Computed values

According to rev-vdW-DF2, an adlayer of dmbd on Ru(10-15) (1.35 nm² cell, dmbd: 2,3-dimethylbutadiene) (remark: not checked against measurements; a forced packing, past saturation) has a mean adsorption energy (per adsorbate, negative for favorable adsorption) at a surface density of 3.7 nm⁻² of -1.40 eV. According to RPBE//rev-vdW-DF2, an adlayer of NH3 on Si-terminated C54-TiSi2(111) (1.36 nm² cell) (remark: not checked against measurements; the surface itself rearranges; at best metastable in rev-vdW-DF2; a forced packing, past saturation) has a mean adsorption energy (per adsorbate, negative for favorable adsorption) at a surface density of 5.1 nm⁻² of 0.26 eV. According to rev-vdW-DF2, an adlayer of C2H4 on the Si-terminated (011) surface of MnP-type RhSi (lattice parameters b < a < c) (1.58 nm² cell) (remark: not checked against measurements; a forced packing, past saturation) has a mean adsorption energy (per adsorbate, negative for favorable adsorption) at a surface density of 6.3 nm⁻² of -0.68 eV and a mean adsorption energy (per adsorbate, negative for favorable adsorption) at a surface density of 7.6 nm⁻² of 0.23 eV. At the optB88-vdW//rev-vdW-DF2 level, an adlayer of NH3 on the Si-terminated (111) surface of NiSi2 (1.15 nm² cell) (remark: not checked against measurements) shows a mean adsorption energy (per adsorbate, negative for favorable adsorption) at a surface density of 0.9 nm⁻² of -0.75 eV, a mean adsorption energy (per adsorbate, negative for favorable adsorption) at a surface density of 3.5 nm⁻² of -0.52 eV, a mean adsorption energy (per adsorbate, negative for favorable adsorption) at a surface density of 4.3 nm⁻² of -0.42 eV and a mean adsorption energy (per adsorbate, negative for favorable adsorption) at a surface density of 5.2 nm⁻² of -0.32 eV. According to RPBE//rev-vdW-DF2, an adlayer of iPr-dad on Ni/Si-terminated NiSi(111) (1.54 nm² cell, iPr-dad: 1,4-diisopropyl-1,4-diazabutadiene) (remark: not checked against measurements) has a mean adsorption energy (per adsorbate, negative for favorable adsorption) at a surface density of 0.6 nm⁻² of -1.15 eV, a mean adsorption energy (per adsorbate, negative for favorable adsorption) at a surface density of 1.3 nm⁻² of -0.93 eV, a mean adsorption energy (per adsorbate, negative for favorable adsorption) at a surface density of 1.9 nm⁻² of -0.28 eV and a mean adsorption energy (per adsorbate, negative for favorable adsorption) at a surface density of 2.6 nm⁻² of 0.63 eV. At the RPBE//rev-vdW-DF2 level, an adsorbed layer of 1,3-C6H8 on Ir(211) (1.82 nm² cell, chd: 1,3-cyclohexadiene) (remark: not checked against measurements; a forced packing, past saturation) shows a mean adsorption energy (per adsorbate, negative for favorable adsorption) at a surface density of 4.4 nm⁻² of 0.82 eV. According to RPBE//rev-vdW-DF2, a layer of adsorbed NO on β-Mo2N(001) with mixed Mo/N termination (1.08 nm² cell) (remark: not checked against measurements; the surface itself rearranges; lies above a mixture of thinner and denser layers in rev-vdW-DF2) has a mean adsorption energy (per adsorbate, negative for favorable adsorption) at a surface density of 13.0 nm⁻² of -1.68 eV. At the r²SCAN+rVV10//rev-vdW-DF2 level, a layer of CH3 adsorbed on the molybdenum/silicon-terminated (110) face of tetragonal-phase MoSi2 (1.25 nm² cell) (remark: not checked against measurements) shows a mean adsorption energy (per adsorbate, negative for favorable adsorption) at a surface density of 0.8 nm⁻² of -1.90 eV, a mean adsorption energy (per adsorbate, negative for favorable adsorption) at a surface density of 5.6 nm⁻² of -1.86 eV and a mean adsorption energy (per adsorbate, negative for favorable adsorption) at a surface density of 7.2 nm⁻² of -1.81 eV. According to rev-vdW-DF2, an adlayer of NO on Al-terminated Al3Ti(110) (1.4 nm² cell) (remark: not checked against measurements) has a mean adsorption energy (per adsorbate, negative for favorable adsorption) at a surface density of 0.7 nm⁻² of -3.08 eV. According to optB88-vdW//rev-vdW-DF2, CH2CHCHCH2-covered Mo(110) (1.12 nm² cell) has a mean adsorption energy (per adsorbate, negative for favorable adsorption) at a surface density of 0.9 nm⁻² of -2.67 eV, a mean adsorption energy (per adsorbate, negative for favorable adsorption) at a surface density of 1.8 nm⁻² of -2.65 eV, a mean adsorption energy (per adsorbate, negative for favorable adsorption) at a surface density of 2.7 nm⁻² of -2.57 eV and a mean adsorption energy (per adsorbate, negative for favorable adsorption) at a surface density of 3.6 nm⁻² of -2.36 eV. According to optB88-vdW//rev-vdW-DF2, an adlayer of N(CH3)3 on Al/Co-terminated CoAl(110) (0.91 nm² cell) (remark: not checked against measurements) has a mean adsorption energy (per adsorbate, negative for favorable adsorption) at a surface density of 1.1 nm⁻² of -1.02 eV and a mean adsorption energy (per adsorbate, negative for favorable adsorption) at a surface density of 2.2 nm⁻² of -0.83 eV. According to rev-vdW-DF2, AlF-covered Rh(111) (1.01 nm² cell) (remark: not checked against measurements; lies above a mixture of thinner and denser layers in rev-vdW-DF2) has a mean adsorption energy (per adsorbate, negative for favorable adsorption) at a surface density of 4.0 nm⁻² of -3.47 eV, a mean adsorption energy (per adsorbate, negative for favorable adsorption) at a surface density of 6.0 nm⁻² of -3.42 eV and a mean adsorption energy (per adsorbate, negative for favorable adsorption) at a surface density of 9.9 nm⁻² of -3.45 eV.